{"compound": "Mg6ZnS2Se5", "space_group": "R3m, no. 160", "method": "PET-OMAD-S (machine-learned potential)", "remark": "without LO-TO splitting", "top zone-centre optical mode [cm⁻¹]": 371}